{"compound": "Nb₃SBr₇", "space_group": "P3m1", "system": "atomically thin sheet, 3 monolayers", "method": "r2SCAN+D3(BJ)", "cleavage energy [J/m²]": 0.4}
{"compound": "Sr₂SnI₆", "space_group": "C2/m", "system": "atomically thin sheet, 2 monolayers", "method": "SevenNet-l3i5+D3(BJ) (machine-learned potential)", "cleavage energy [J/m²]": 0.2}
{"compound": "HfZrS2Se2", "space_group": "C2/m", "system": "sheet, 1 layer", "method": "r2SCAN+rVV10", "cleavage energy [J/m²]": 0.3}
{"compound": "PtSSe", "space_group": "R3̄m", "system": "atomically thin sheet, 2 monolayers", "method": "rVV10", "cleavage energy [J/m²]": 0.6}
{"compound": "NbS2", "space_group": "P-6m2", "system": "sheet, 3 layers", "method": "r2SCAN+D3(BJ)", "cleavage energy [J/m²]": 0.4}
{"compound": "12H-CdI2", "space_group": "P-3m1", "system": "sheet, 2 layers", "method": "PET-MAD-S 1.6+D3(BJ) (machine-learned potential)", "cleavage energy [J/m²]": 0.2}
{"compound": "Hf₂TiSnS₈", "space_group": "C2/m", "system": "atomically thin sheet, 1-layer slab", "method": "rVV10", "cleavage energy [J/m²]": 0.4}
{"compound": "CrS2", "space_group": "R3m", "system": "sheet, 3 layers", "method": "LDA", "cleavage energy [J/m²]": 0.2}
{"compound": "Hf2S3Se", "space_group": "P21/m", "system": "sheet, 1 layer", "method": "HSE06+D3", "cleavage energy [J/m²]": 0.2}
{"compound": "Sn₄PtS₃Se₇", "space_group": "Cm", "system": "atomically thin sheet, 1-layer slab", "method": "rVV10", "cleavage energy [J/m²]": 0.4}
{"compound": "Zr₂TaS₆", "space_group": "C2/m", "system": "atomically thin sheet, 1-layer slab", "method": "r2SCAN+D3(BJ)", "cleavage energy [J/m²]": 0.4}
{"compound": "ScI₃ (scandium iodide)", "space_group": "R3̄", "system": "atomically thin sheet, 1-layer slab", "method": "r2SCAN+D3(BJ)", "cleavage energy [J/m²]": 0.2}
{"compound": "Nb2Sn3S6Se4", "space_group": "Cm", "system": "sheet, 1 layer", "method": "rVV10", "cleavage energy [J/m²]": 0.4}
{"compound": "TaSn₂Se₆", "space_group": "C2/m", "system": "atomically thin sheet, 1-layer slab", "method": "r2SCAN+D3(BJ)", "cleavage energy [J/m²]": 0.3}
{"compound": "BiSbSeTe2", "space_group": "R-3m", "system": "sheet, 3 layers", "method": "r2SCAN+D3(BJ)", "cleavage energy [J/m²]": 0.3}
{"compound": "HfSn₂S₆", "space_group": "P3̄1m", "system": "atomically thin sheet, 1-layer slab", "method": "PET-OMAD-S+D3(BJ) (machine-learned potential)", "cleavage energy [J/m²]": 0.5}
{"compound": "ordered MoS₀.₆Se₁.₄", "space_group": "Cm", "system": "atomically thin sheet, 2 monolayers", "method": "r2SCAN+D3(BJ)", "cleavage energy [J/m²]": 0.5}
{"compound": "ordered MoS₀.₅Se₀.₅Te", "space_group": "Cm", "system": "atomically thin sheet, 4 monolayers", "method": "r2SCAN+D3(BJ)", "cleavage energy [J/m²]": 0.5}
{"compound": "Mg₂SeI₂", "space_group": "P3̄m1", "system": "atomically thin sheet, 1-layer slab", "method": "SCAN+rVV10", "cleavage energy [J/m²]": 0.2}
{"compound": "Mo₃S₅Te", "space_group": "Cm", "system": "atomically thin sheet, 1-layer slab", "method": "rVV10", "cleavage energy [J/m²]": 0.4}
{"compound": "InGa3TeSe3", "space_group": "Cm", "system": "sheet, 1 layer", "method": "HSE06+D3", "cleavage energy [J/m²]": 0.2}
{"compound": "SiP (silicon phosphide)", "space_group": "R3̄m", "system": "atomically thin sheet, 2 monolayers", "method": "r2SCAN+D3(BJ)", "cleavage energy [J/m²]": 0.3}
{"compound": "B₇N₄P₃", "space_group": "Cm", "system": "atomically thin sheet, 1-layer slab", "method": "r2SCAN+D3(BJ)", "cleavage energy [J/m²]": 0.3}
{"compound": "AuPS₂", "space_group": "Pm", "system": "atomically thin sheet, 1-layer slab", "method": "LDA", "cleavage energy [J/m²]": 0.3}